harmonic transition-state theory on rev-vdW-DF2 gives the reaction Co(iPr-dad)2* → Co(CH3CH(CH3)NCHCNCH(CH3)CH3)(iPr-dad)* + H* on Si-terminated CoSi2(111) precovered with 2.0 N(CH3)2 per nm² (1.49 nm² cell, iPr-dad: 1,4-diisopropyl-1,4-diazabutadiene) (remark: this method missed its lab check on clean surfaces' barriers; the barrier may be too high, as the path starts above the reactants' lowest state; any barrier to entering the layer is left out; may be too fast, as any rise to the separated fragments isn't counted) a log10 of the reaction probability per collision from the gas (300 °C, if the layer doesn't block it) of -4.6.
r2SCAN on r2SCAN+rVV10 geometries predicts that a surface Ir atom (bonded to 9 Ir, and to Br of the adsorbate; 1.2 Å below the adsorbate-free surface's top heavy atom; one of 5 alike) beside reacted TiBr4 (split into Br3Ti (on Ir and O) and Br (on Ir)) on Ir(111) slab with a p(2×2) array of O adatoms in threefold fcc positions (¼ monolayer) (coverage 0.98 per nm²) (remark: other products may be lower) has a Bader charge of Ir (ground state) of 0.04 e, a Bader charge of Ir (with the core hole, counting its charge) of -0.13 e and a range of the initial-state Ir 4f7/2 shifts over the like atoms (highest less lowest) of 0.19 eV.
PBEsol ΔSCF on r2SCAN+rVV10 geometries gives a C atom (in C6H18N3Ti; bonded to 3 H and N; one of 6 alike) of the adsorbed product of the step Ti(NMe2)4 → Ti(NMe2)3* + NMe2* on bare Pd(111) (coverage 0.95 per nm²) (remark: not checked against measurements; the product may have lower forms) a core-level C 1s binding-energy shift (relative to C bonded to 3 H and N in gaseous Ti(NMe2)4, a mean over 8 such atoms, after adding the adsorbate-free surface's work function) of -0.22 eV.
DFT (r2SCAN) predicts that carbon on the nitrogen site next to carbon on the nitrogen site in wurtzite aluminium nitride in #186 (charge 0, atom: Al with 2 N at 1.85 Å and 2 C at 1.94 to 1.97 Å, 1.9 Å from the defect) has a Bader charge of Al (ground state) of 2.34 e and a change in the Bader charge of Al (from the perfect crystal) of -0.06 e.
r2SCAN+rVV10 predicts that a short-circuited Ru(0001)/ZrO₂(111)/Ru(0001) capacitor with a polar Pca2_1 film (6 cation planes thick, hcp Ru strained to fit the film, abrupt single-domain model, polarization counted from cubic fluorite, with 1/2 H added for each outermost cation at its top interface, polarized away from the top interface, planes counted from the interface that the polarization points away from) (remark: not checked against measurements) has a mean cation Bader charge in cation plane 1 of 2.61 e, a mean cation Bader charge in cation plane 2 of 2.68 e, a mean cation Bader charge in cation plane 3 of 2.68 e, a mean cation Bader charge in cation plane 4 of 2.68 e, a mean cation Bader charge in cation plane 5 of 2.68 e and a mean cation Bader charge in cation plane 6 of 2.52 e.
ωB97X-D3(BJ) predicts that the gas-phase reaction Si(OCH₃)₂(OH)₂ + H₂O → Si(OCH₃)(OH)₃ + CH₃OH has an activation entropy at 298 K and 1 bar (from separated reactants, singlet path) of -181.7 J/(mol K) and a zero-point contribution to the activation enthalpy (from separated reactants, singlet path) of 8.1 kJ/mol.
DFT (r2SCAN) predicts that interstitial argon in ferroelectric strontium bismuth tantalum oxide has a distance from the Ar atom to its nearest neighbour, O (charge 0) of 2.61 Å.
RPBE//rev-vdW-DF2 gives the dissociation of adsorbed CH₃CH₂OH to adsorbed CH₃CHOH and H on Ru(0001) with 2.5 preadsorbed acetylacetonate ligands per nm² (1.59 nm² cell, acac: acetylacetonate) (remark: not checked against measurements) a reaction energy (each species adsorbed separately) of 0.02 eV.
DFT (r2SCAN) gives Sb-doped MgZnO₂ (Pmc2₁) with 3.12% of the Zn sites replaced by Sb (6.6×10²⁰ cm⁻³) (ordered alloy, periodic array of neutral dopants, at the undoped r2SCAN lattice, site symmetry m) (remark: not checked against measurements; another form is close in energy, and other methods may prefer it) a lattice strain along a if the cell were freed of 0.292 %, a lattice strain along b if the cell were freed of 0.452 %, a lattice strain along c if the cell were freed of 0.322 %, a linear lattice strain per dopant density of 5.37 Å³ and a calculated change in the band gap from the dopants' lattice strain alone of -0.035 eV.
r2SCAN ΔSCF on r2SCAN+rVV10 geometries predicts that a Hf atom (bonded to 4 N) of intact adsorbed Hf(NEtMe)4 on pristine tungsten (110) substrate (coverage 0.67 per nm²) (remark: its lab check passed, but had no case like this; its calibration, in a metal, may not carry over; less sure for a transition metal in a compound) has a core-level Hf 4f7/2 binding energy (from the Fermi level, calibrated to one measured line) of 15.17 eV.
rev-vdW-DF2//r2SCAN+rVV10 predicts that the reaction O-AlMe(OiPr)* + H2O → O-Al(OH)(OiPr)* + CH4 (co-reactant's ligand exchange; following O-H* + AlMe2(OiPr) → O-AlMe(OiPr)* + CH4; the grafted Al is bonded to two O and one OH of the surface) on hydroxylated monoclinic-phase ZrO₂(001) at 7.5 bridging OH per nm² (1.07 nm² cell) (remark: r2SCAN+rVV10 missed its lab check on barriers) has an activation barrier (from the adsorbed state) of 0.85 eV, a transition-state energy (relative to the separated reactants) of -0.05 eV and a reverse barrier (from the adsorbed products) of 1.07 eV.
HSE06-D3(BJ)//r2SCAN+rVV10 gives the ligand transfer F* + AlCl(CH3)2 → Cl* + AlF(CH3)2, which hands Cl to the added Zr atom (originally bonded to 6 F; already with 2 Cl in place of as many F) on β-ZrF4(100) with one added ZrF4 unit (1.54 nm² cell) (remark: r2SCAN+rVV10 missed its lab check on barriers; a higher saddle may lie on the way; a lower path may exist; the barrier may be largely the molecule's release from another site) an activation barrier (from the adsorbed state) of 1.15 eV, a transition-state energy (relative to the separated reactants) of -0.52 eV, a reverse barrier (from the adsorbed products) of 0.46 eV and an overall barrier (largest rise from any state to a later one, desorption included) of 1.79 eV.
r2SCAN+rVV10 gives an isolated Ir atom adsorbed on 1L-WS₂ at +3% biaxial strain (remark: this method missed its lab check on metal adatoms) an adsorption energy from the free atom (negative if bound) of -2.976 eV.
DFT (r2SCAN) gives an O atom (bonded to 1 In and 3 Zn; 3.85 Å from the defect) at interstitial H (charge +1; as a hydroxyl; nearest metals Zn at 2.3 Å, Ga at 2.5 Å, Zn at 2.5 Å, In at 2.7 Å and Ga at 2.9 Å) in amorphous phase of In-Ga-Zn-O with 2:1:2 cation stoichiometry (remark: such values missed their lab check; a learned potential made the glass) a quadrupole coupling C_Q of ¹⁷O of 1.97 MHz and a field-gradient asymmetry η of 0.45.
r2SCAN+rVV10 gives ZB BeO containing 16.7% magnesium (cation basis) (stress-free, one quasi-random Be40Mg8O48 cell) a volume per cation site of 15.07 Å³.
optB88-vdW//rev-vdW-DF2 gives the reaction W(CH3)6* → W(CH2)(CH3)5* + H* on Si-terminated tetragonal WSi2(112) precovered with 14.5 Si per nm² (1.24 nm² cell) (remark: the same calculation in rev-vdW-DF2 missed its lab check on clean surfaces' barriers; an adsorbed state may be short-lived; the search may have missed a lower arrangement of the layer; a lower path, on which other bonds change too, may exist; the barrier may be too low, as DFT didn't follow the whole path) an activation barrier from the adsorbed reactant of 1.97 eV.